Calculated properties

## cleavage of SiCl4* into SiCl3* + Cl* on a TaSi2(10-12) slab terminated by Si and pre-covered by 6.5 CH3 per nm², surface cell area 1.53 nm²
RPBE//rev-vdW-DF2 results
remark: the surface itself rearranges; the barrier may be too low, as DFT didn't follow the whole path; the reactant is unbound in this method, so this means little
Ea from the adsorbed reactant: 1.29 eV

## gas-phase silylation TS for RuCl4 + SiHCl3 → Ru(SiCl3)Cl3 + HCl, reaction path with spin multiplicity 1
ωB97X-D3(BJ) results
breaking Ru–Cl bond length: 2.42 angstrom
Mayer bond index of the breaking Ru···Cl bond: 0.82
breaking H–Si bond length: 1.83 angstrom
Mayer bond index of the breaking H···Si bond: 0.29
forming Ru–Si bond length: 2.39 angstrom
MBO of the forming Ru–Si bond: 0.73

## AlN, Y(Al)-V(Al) complex, charge 0, spin 3/2, about Cs symmetry, nucleus: N with 3 Al at 1.87 to 1.90 Å and 1 Y at 2.61 Å, 3.46 Å from the atom with the most spin
r2SCAN on HSE06 geometries results
¹⁴N nuclear quadrupole coupling constant: 1.08 MHz
Voronoi spin population of the atom: 0.245 electrons

## C [Fd-3m, no. 227], Al(C)-V(C) complex, spin state with total moment 2 μB for defect charge -1 and 1 μB for defect charge -2
r²SCAN results
remark: from an extrapolated curve; such values missed their lab check
Franck–Condon relaxation energy in charge state -2 after a vertical transition from charge state -1: 0.03 eV
S (q = -2, from the q = -1 geometry): 0.34

## an O vacancy near the interface of Al2O3 on As-terminated GaAs(001), 2.2 Å into the amorphous Al2O3 from interface 1, the upper As-terminated (001) face of GaAs against Al2O3, total charge +1, reaction: H in the O vacancy → the vacancy + H on a nearby anion
HISS results
remark: one path at one site in one model; an end point may not be fully relaxed; more than one step, with one saddle converged; not checked against measurements
Ea (forward): 2.26 eV
reverse barrier: 0.50 eV

## bare Si0.5Ge0.5(100), with buckled dimers (p(2×2)), one impact of a neutral 50 eV Ar atom, incident at 75° from the normal, on a line that passes 1.37 Å from Ge 1.4 Å below the top and 1.78 Å from Si 0.9 Å below the top, slab at 0 K, depths below the host's highest atom, negative above it
r2SCAN molecular dynamics results
remark: one trajectory, not a mean
Ek(projectile) at t = 201.9 fs: 47.60 eV

## single tungsten adatom on Ta(110) whose surface layer is a quarter Mo
transition-state theory on PBEsol with r2SCAN+rVV10's prefactor results
remark: not checked against measurements; the added element's arrangement is assumed; the prefactor is assumed, and may be tenfold off
rate constant kex(25 °C) per path for exchange with a surface atom: 3.5e-19 s⁻¹
rate constant kex(100 °C) per path for exchange with a surface atom: 5.5e-13 s⁻¹
rate constant kex(250 °C) per path for exchange with a surface atom: 6.3e-06 s⁻¹
rate constant kex(400 °C) per path for exchange with a surface atom: 0.051 s⁻¹

## N vacancy with added O near the SiO2/Si3N4 interface, at a depth of 0.7 Å in amorphous Si3N4 from interface 1
HISS results
remark: one site in one model; the defect moves or rebonds away from this site; not checked against measurements
ΔE of the passivation reaction with O2 molecules as reference, EF = midgap of a-Si3N4 (ΔE < 0 exothermic): -5.46 eV
H2O passivation energy with H2 as by-product, negative when exothermic, Fermi level mid-gap in amorphous Si3N4: -2.70 eV

## H elimination from adsorbed SiH3N(CH3)2 to adsorbed SiH2N(CH3)2 on Si-terminated PtSi(011) (lattice axes b < a < c) carrying 6.3 Cl/nm², surface cell area 1.58 nm²
r2SCAN+rVV10//rev-vdW-DF2 results
remark: the same calculation in rev-vdW-DF2 missed its lab check on clean surfaces' barriers
Ea from the adsorbed reactant: 0.90 eV
TS energy vs. gas-phase reactant: 0.53 eV

## ZnTe, point defect Pt(i), under the most favourable growth conditions for the dopant, Δμ_Pt = -0.55 eV relative to the elemental phase
r2SCAN+rVV10 with HSE06 band edges results
remark: a lower state may be missing; the defect may not keep this charge in a larger cell; not checked against measurements
formation energy in the +3 charge state with the Fermi level at the valence band maximum: 2.68 eV
formation energy in the +2 charge state with the Fermi level at the valence band maximum: 2.21 eV

## La/Sc co-doped ZrO2 (3.12/3.12 cat.%, antipolar o-phase, Pbca) with 1.56% of its O sites vacant for charge balance, fully relaxed, single Zr30LaScO63 SQS
LDA results
remark: not checked against measurements
energy above the polar orthorhombic phase (Pca2_1): -11.8 meV per formula unit

## diffusion of the Rh self-interstitial along the coincidence interface of RhAl(110) with O-terminated α-quartz SiO2(0001), 10:6 lattice match, 0° rotation, strains of 0.9% and -1.1% in SiO2
RPBE results
remark: the same calculation in r2SCAN missed its lab check; an idealized interface; metastable, as the host can rebuild around the defect; not relaxed in its magnetic state
migration barrier along [1-10]: 2.40 eV
migration barrier along the easiest direction, referenced to bulk: 1.92 eV
migration barrier in the easiest direction minus the bulk's, plus the segregation energy: -3.29 eV

## hexagonal La2O3 [P-3m1, no. 164], H(i)-O(i) complex, charge +1, at a 6-fold site of O, C1 symmetry, atom: the defect's O, with 1 O and 4 La as neighbours
r²SCAN results
largest principal self-force constant with all other atoms frozen: 25.9 eV/Å²
second-largest eigenvalue of the single-atom Hessian (all other atoms frozen): 8.35 eV/Å²
on-site force constant along the softest direction (all other atoms fixed): 4.77 eV/Å²

## one Cd atom on suspended single-layer 1T-ZrS2 with a closest-spaced pair of V_S, one per face
RPBE on r2SCAN+rVV10 geometries results
remark: not checked against measurements; the empty opening is metastable
energy barrier for passing through the monolayer from the landing site: 1.86 eV

## amorphous phase of In-Ga-Zn-O with 3:2:1 cation stoichiometry, In atom (neighbours O at 2.05, 2.11, 2.11, 2.22 and 2.26 Å; nearest metal Ga at 2.91 Å; 2.28 Å from the defect) at an O vacancy (charge +2; the missing O was bonded to 1 In and 2 Ga; nearest metals In at 2.3 Å, Ga at 2.3 Å, Ga at 2.4 Å, In at 2.9 Å and In at 3.4 Å)
r²SCAN results
remark: such values missed their lab check, which had only other elements; a learned potential made the glass; includes a lasting rearrangement of the glass; the sign means little, as η is near 1
¹¹⁵In NMR quadrupolar coupling parameter C_Q: -260 MHz
asymmetry parameter η of the electric field gradient tensor: 0.98

## interstitial H at the Σ5 (310)[001] symmetric tilt grain boundary in θ-CuAl2, 2.2 solute atoms per nm²
PBEsol + Landauer transport results
remark: the same calculation in r2SCAN missed its lab check on pure metals' clean boundaries; may include another fault beside the boundary; the solute hardly binds there; the solute's site lies off the boundary plane; may not be converged
segregation-induced change in GB specific resistance: 0.066 fΩ m²
AR: 0.513 fΩ m²
mean electron reflection probability: 32.9 %
G/A (Landauer): 0.6415 ×10¹⁵ S/m²